Task: estimate the DFT (r2SCAN) result for triclinic NaZnCdInS4 (P1) (P1 chemical order, 80% hetero-pairs).
Answer: volume 24.1 Å³ per atom

Task: estimate the DFT (r2SCAN) result for Ca3MgZn2N2Bi2 (Pm).
Answer: volume 21.5 Å³ per atom

Q: What does DFT (r2SCAN) give for orthorhombic CuPt2AgAl4 intermetallic (Pmmm)?
A: The volume is 14.5 Å³ per atom.

Task: estimate the SevenNet-0 (machine-learned potential) result for hexagonal HfZr5C6 (hafnium zirconium carbide) (P6/mmm).
Answer: volume 13.2 Å³ per atom

Q: What does DFT (PBEsol) give for tetragonal TaNi6Si (tantalum nickel silicide) (P4/mmm)?
A: The volume is 11.2 Å³ per atom.

Q: What does DFT (PBEsol) give for rhombohedral ordered In0.5Ga0.5As0.25Sb0.75 (R-3m)?
A: The volume is 24.1 Å³ per atom.

Q: What does DFT (PBEsol) give for tetragonal NpNi2Si2 (neptunium nickel silicide) (I4/mmm) (remark: not the ground state)?
A: The volume is 14.4 Å³ per atom.

Q: What does DFT (r2SCAN) give for rhombohedral ordered In0.5Ga0.5Se0.25Te0.75 (R3m) (-1.2% (0001) biaxial strain)?
A: The volume is 26.5 Å³ per atom.

Task: estimate the DFT (PBEsol) result for tetragonal CaAl2Te4 (calcium aluminum telluride) (I422) (+2% (110) biaxial strain).
Answer: volume 31.1 Å³ per atom

Q: What does DFT (PBEsol) give for monoclinic ordered Ba0.5Ca0.5Mn4As2 (P2/m) (remark: doubtful: the cells may be in different spin or electronic states, so their differences needn't come from the stated change)?
A: The volume is 15.9 Å³ per atom.

Q: What does DFT (PBEsol) give for rhombohedral ordered HgS0.2Se0.2Te0.6 (R3m)?
A: The volume is 31.6 Å³ per atom.

Task: estimate the hybrid DFT (HSE06) result for monoclinic ordered MgHf0.5Zr0.5N2 (P2/m) (+2% (001) biaxial strain).
Answer: volume 11.7 Å³ per atom